When the vapor-phase oxidative addition (OA) step Ru(CO)4 + H2S → RuH(SH)(CO)4 is calculated with transition-state theory with Eckart tunneling on PW6B95-D3(BJ)//ωB97X-D3(BJ) (remark: the same calculation in ωB97M-V missed its lab check on rates; overstated, as the saddle lies below the reactants; may be far slower at low pressure), the log10 of the high-pressure-limit rate constant (cm³ molecule⁻¹ s⁻¹) at 100 °C is -11.5, the log10 of the high-pressure-limit rate constant (cm³ molecule⁻¹ s⁻¹) at 200 °C is -11.9, the log10 of the high-pressure-limit rate constant (cm³ molecule⁻¹ s⁻¹) at 300 °C is -12.1 and the log10 of the high-pressure-limit rate constant (cm³ molecule⁻¹ s⁻¹) at 400 °C is -12.2.

We ran r2SCAN on r2SCAN+rVV10 geometries on a slab model of the tetragonal ZrO2 (101) surface (P42/nmc, free-standing, 6 cation layers) (indexed on a 3.6 × 3.6 × 5.2 Å cell, with 2 H2O taken up on each face, doped with 1 Si for Zr per 45 Å² cell, dopants in the outermost cation layer) (remark: the same calculation in r2SCAN+rVV10 missed its lab check) and found that its Si segregation energy relative to the slab centre (negative if favourable) is -0.637 eV per Si.

When Ru(Me-amd)2(CO)2 adsorbed on Ru(0001) precovered with 1.3 Me-amd per nm² (1.59 nm² cell, Me-amd: N,N'-dimethylacetamidinate) is calculated with rev-vdW-DF2 (remark: the search may have missed a lower arrangement of the layer), the q_ads (Bader) is -1.12 e, the adsorbate-induced work function change is -0.11 eV and the highest adsorbate normal-mode frequency (harmonic approximation) is 3084 cm⁻¹.

We ran LAK on r2SCAN geometries on a Ga atom (bonded to 4 O; 3.68 Å from the defect) at interstitial H (charge -1; as a hydroxyl; nearest metals Ga at 2.5 Å, Zn at 2.6 Å, Zn at 2.7 Å, Ga at 2.7 Å and Ga at 3.6 Å) in amorphous gallium-zinc oxide (1:1 Ga:Zn) (remark: such values missed their lab check; a learned potential made the glass; metals trap two of the electrons; includes a lasting rearrangement of the glass; the sign means little, as η is near 1) and found that its gallium-71 quadrupolar coupling C_Q is 9.8 MHz.

We ran PBEsol ΔSCF on HSE06 geometries on a Si atom (bonded to 4 O at 1.59 to 1.67 Å; 4.8 Å from the defect's centre; 1.3 Å into the amorphous SiO2 from the interface) at interstitial H (charge +1; 2.3 Å into the amorphous SiO2 from the interface) in a stack of amorphous Al2O3 on amorphous SiO2 (remark: atoms' shifts narrowly missed their lab check; one small model of the interface; includes a wider rearrangement of the stack; the frozen core made Si's shifts 12% too large in test molecules) and found that its Si 2p XPS peak shift toward higher binding energy from the average position inside the amorphous SiO2 before the defect is introduced is 0.50 eV, its Si 2p initial-state shift with respect to the average binding energy in the interior of the amorphous SiO2 without the defect is 0.60 eV and its final-state contribution to the Si 2p core-level shift relative to the mean line inside defect-free amorphous SiO2 is -0.10 eV.

When the reaction N-Zr(NEtMe)3* + NH3 → N-Zr(NH2)(NEtMe)2* + HNEtMe (co-reactant's ligand exchange; following N-H* + Zr(NEtMe)4 → N-Zr(NEtMe)3* + HNEtMe; the grafted Zr is bonded to one NH and one NH2 of the surface) on β-Si3N4(0001) with 6.0 NH2 and 6.0 NH per nm² (1.50 nm² cell) is calculated with r2SCAN+rVV10, the zero-point energy correction to the activation energy from the adsorbed state is -0.15 eV, the ΔE_ZPE of the TS with respect to the separated reactants is -0.06 eV, the ZPE contribution to the adsorption energy of the precursor state before reaction is 0.09 eV and the ZPE contribution to the overall reaction energy, with reactants and products both at infinite separation is 0.02 eV.

We ran ωB97M-V//r2SCAN+rVV10 on the ligand transfer F* + Ga(CH3)3 → CH3* + GaF(CH3)2, which hands CH3 to a top Hf atom (originally bonded to 5 F and 1 O) on a-HfO2 with 6.7 F/nm² (lateral cell area of 1.19 nm²) (remark: r2SCAN+rVV10 missed its lab check on barriers; a higher saddle may lie on the way; a lower path may exist; one patch of a glass that a learned potential made; the barrier may be largely the molecule's release from another site; the saddle may be that of another motion; the surface is metastable, as it has a lower form) and found that its activation barrier relative to the adsorbed state is 1.57 eV, its ETS − E_separated reactants is 0.60 eV and its Ea,rev (from the adsorbed products) is 1.25 eV.

We ran PBEsol + non-self-consistent spin-orbit coupling on rescaled r2SCAN geometries on a free-standing 3.16 nm thick (010) film of HfSi2 (Cmcm) (21 atomic layers, both faces Si-terminated and cut 2.10 Å above the next Hf layer) and found that its N(EF) is 0.276 states/(eV atom).

We ran DFT-HSE06 on Bi_Zr in monoclinic zirconium dioxide (P2_1/c, monoclinic) (μ_tot(q = 0) = 1 μB, μ_tot(q = -1) = 0 μB) (remark: one charge is never the lowest (negative U); such values missed their lab check) and found that its Franck–Condon energy EFC in final charge state 0, from the ground-state geometry of initial charge state -1 is 0.85 eV, its Huang–Rhys S of the final charge state 0 after a vertical transition at the geometry of charge state -1 is 14, its 1D effective phonon energy ħΩ, charge 0, 0/-1 CCD is 54 meV, its Franck–Condon energy EFC in final charge state -1, from the ground-state geometry of initial charge state 0 is 0.93 eV, its Huang–Rhys S of the final charge state -1 after a vertical transition at the geometry of charge state 0 is 15 and its 1D effective phonon energy ħΩ, charge -1, 0/-1 CCD is 54 meV.

We ran r2SCAN molecular dynamics on the recoil ejection of AlO from the surface of (110) surface of aluminum, initially bare, with 1.1 oxygen atoms added per square nanometer (AlO with its shared ligands kicked outward normal to the surface, its Al bonded to 6 surface Al atoms and its O atoms making 2 bonds to surface Al, Al 0.43 Å under the uppermost atom, 0.90 nm², 0 K, one run at 6.105 eV recoil, fragment being the kicked atoms carrying any ligands that held on, minus any that split away) and found that its force pulling the departing fragment back at t = 103.42 fs is -1.40 eV/Å, its force pulling the departing fragment back at t = 127.47 fs is 1.45 eV/Å and its force pulling the departing fragment back at t = 186.27 fs is 0.04 eV/Å.

We ran TASK on the arsenic-vacancy–fluorine complex near the interface of Al2O3-capped cation-terminated In0.5Ga0.5As(001) (d = 4.9 Å into In0.5Ga0.5As, measured from interface 1 (Al2O3 on the upper, cation-terminated (001) face of In0.5Ga0.5As)) (remark: one site in one model; a metastable level in HSE06; includes a wider rearrangement of the stack; the same calculation in HSE06 missed its lab check) and found that its +2/+1 trap level above the In0.5Ga0.5As valence band edge is 0.51 eV.

When the Sc_Si-B_Si associate in 4H-silicon carbide (energetically preferred configuration in each charge state) is calculated with DD-r2SCAN (remark: the pair may not be bound; not checked against measurements), the relaxation volume for q = -2, EF at the VBM is 4.0 Å3, the V_rel (q = -2, EF = CBM) is 3.0 Å3, the strain derivative of the defect formation energy, dE_f/dε, for biaxial tension in the (001) plane, q = -2, EF at the VBM is -115 meV/%, the strain derivative of the defect formation energy for uniaxial stress along [100] (tensile strain positive), charge state -2, EF at the VBM, minimum over defect orientations is -51 meV/% and the formation energy change per unit tensile strain under [100] uniaxial stress, highest value over orientations, q = -2, EF at the valence band maximum is -35 meV/%.

When the Ca_Ga-B_Ga associate in gallium(III) nitride (energetically preferred configuration in each charge state) is calculated with DD-r2SCAN (remark: not checked against measurements), the minimum principal component of the elastic dipole tensor for q = 0 (positive = expansive) is 1.8 eV, the middle principal value of the elastic dipole tensor Pij at q = 0 (positive = expands the crystal) is 2.2 eV and the largest eigenvalue of the defect force-dipole tensor at charge 0 (positive when the defect expands the lattice) is 16.2 eV.

When aqueous [V(H2PO4)(H2O)5]²⁺ (octahedral, triplet, ligand bound by 1 phosphoryl O, protonated at phosphoryl O ×2; ligand, in any protonation state: phosphate) is calculated with B3LYP-D4/C-PCM with no outer waters, the V–O bond length to the phosphoryl donor is 1.928 angstrom, the shortest bond distance between vanadium and an aqua ligand is 2.031 angstrom and the length of the longest vanadium–water bond is 2.055 angstrom.

When Pb-substituted InGaZnO4 (R3m, 11.1% of the Zn sublattice, 1.4×10²¹ cm⁻³) (crystalline, Ga and Zn in distinct layers, ordered neutral dopants, lattice constants fixed at pristine r2SCAN values, SOC neglected) is calculated with TASK on r2SCAN geometries (remark: not checked against measurements), the VBM shift upon doping, with host-core alignment is -0.081 eV, the spectral weight retained by the valence band edge is 88 % and the Pb contribution to the valence band maximum is 0.3 %.

We ran DFT-r2SCAN on an O atom (bonded to 3 In; 3.55 Å from the defect) at an O vacancy (charge +2; the missing O was bonded to 4 In; nearest metals In at 2.2 Å, In at 2.3 Å, In at 2.4 Å, In at 2.8 Å and Zn at 3.2 Å) in amorphous indium-zinc oxide (1:1 In:Zn) (remark: not checked against measurements; a learned potential made the glass; without the cell's charged background, about 0.2 eV higher per unit of positive charge; with the core hole its sign may differ) and found that its initial-state contribution to the O 1s binding energy shift from the average over O atoms in the defect-free film is -0.50 eV and its defect-induced initial-state shift in the O 1s binding energy of the same atom is -0.32 eV.